- ZnBeS2 (Pna21): DFT (r2SCAN) shear modulus 49 GPa, elastic modulus (E) 125 GPa
- hexagonal La2O3 (P-3m1): DFT (r2SCAN) shear modulus 43 GPa, elastic modulus (E) 115 GPa
- CaUO4 (R-3m): DFT (r2SCAN) shear modulus 67 GPa, elastic modulus (E) 175 GPa
- HgUO4 (Cmmm): r2SCAN+rVV10 shear modulus 25 GPa, elastic modulus (E) 69 GPa
- cubic YOF (F-43m): DFT (r2SCAN) shear modulus 74 GPa, elastic modulus (E) 192 GPa
- Ir5InGa4 (P4/mmm): DFT (r2SCAN) shear modulus 78 GPa, elastic modulus (E) 209 GPa
- D023-ZrGa3: DFT (r2SCAN) shear modulus 76 GPa, elastic modulus (E) 185 GPa
- RbAu (Fm-3m): DFT (r2SCAN) shear modulus 5 GPa, elastic modulus (E) 13 GPa
- Ba2HfTiO6 (Fm-3m): DFT (r2SCAN) shear modulus 112 GPa, elastic modulus (E) 277 GPa
- RbSrPd4 (F-43m): DFT (LDA) shear modulus 41 GPa, elastic modulus (E) 107 GPa
- ZrZn2Al (P4/mmm): DFT (r2SCAN) shear modulus 77 GPa, elastic modulus (E) 188 GPa
- rock-salt CaSe (Fm-3m): DFT (r2SCAN) shear modulus 36 GPa, elastic modulus (E) 88 GPa
- LaInS3 (Pnma): DFT (r2SCAN) shear modulus 39 GPa, elastic modulus (E) 101 GPa
- SnSi37 (R3): DFT (r2SCAN) shear modulus 67 GPa, elastic modulus (E) 162 GPa
- CoRhO3 (Pna21): DFT (r2SCAN) shear modulus 142 GPa, elastic modulus (E) 362 GPa
- chalcopyrite-type LiPN2: DFT (r2SCAN) shear modulus 107 GPa, elastic modulus (E) 258 GPa